Calculations on tetragonal LaYBC₂ in I4mm with SCAN+rVV10 yield a density of states within about 0.4 eV of the Fermi level of 0.282 states/eV per atom. Calculations on monoclinic AgGaSeS in Pc with AK13 yield a mean electron effective mass of 0.25 electron masses. With mBEEF, we obtain for the tetragonal CeOsSi₃ (100) surface in I4mm (film thickness 6.2 Å) a work function of 4.35 eV. Calculations on the (100) surface of Pb2SeTe in Pmmn (13.3 Å film) with PBEsol (remark: doubtful) yield a surface energy of 0.31 J/m². Calculations on K4NaAt5 in R-3m with mBEEF yield a hole mass (harmonic mean over directions) of 2.065 m_e. With SevenNet-l3i5+D3(BJ) (machine-learned potential), we obtain for orthorhombic Sc₂HfO₅ in Cmcm a bulk modulus of 165 GPa. Calculations on an atomically thin sheet of orthorhombic ScOBr in Pmmn (2-layer slab) with HSEsol yield an electron affinity of 3.35 eV. With HSE06, we obtain for a neutral Ga self-interstitial (Gaᵢ) in tetragonal InGa₂Al₃P₆ in P4̄m2 (24 atoms per supercell) (remark: doubtful) a net spin moment of the cell of 0.000 μB and a largest spin moment on one atom of 0.000 μB. With HSEsol, we obtain for the (100) surface of Ca2Pb in Pnma (14.7 Å film) (remark: doubtful: it includes the strain energy of another functional's geometry) a surface energy of 0.66 J/m². Calculations on Ir substituting for Mg in MgC2 in P42/mnm (1 in 16) with HSE06 yield a lattice constant a of 3.919 Å, a lattice constant c of 4.893 Å, a mean distance from the doped site to its 2 nearest neighbours of 2.019 Å and a change in volume per atom of -1.591 %. Calculations on the orthorhombic W₂B₃ (100) surface in Imm2 (film thickness 9.1 Å) with PBEsol yield a density of states within about 0.2 eV of the Fermi level of 0.306 states/eV per atom. Calculations on a (10-10) film of Nb4V2C3 (about 9 Å thick ({11-20} on the underlying hexagonal axes), with W for the outermost Nb) with HISS yield a net magnetic moment of 0.21 μB per atom. With rev-vdW-DF2, we obtain for the (001) surface of SrZnGa2 in Cmcm (13.4 Å film) a density of states within about 0.2 eV of the Fermi level of 0.460 states/eV per atom. With HISS+SOC, we obtain for the orthorhombic Cd₂STe (010) surface in Pmc2₁ (film thickness 15.0 Å) an electron affinity of 4.10 eV. Calculations on an atomically thin sheet of orthorhombic MoO₂Cl₂ in Pmc2₁ (1L) with mTASK yield an electron affinity of 5.67 eV. Calculations on a neutral S-on-Se antisite (S_Se) in monoclinic Pb₄S₂SeTe in C2 (32-atom supercell, elemental reference states) with TM (remark: doubtful: it includes the strain energy of another functional's geometry) yield a formation energy of 0.07 eV.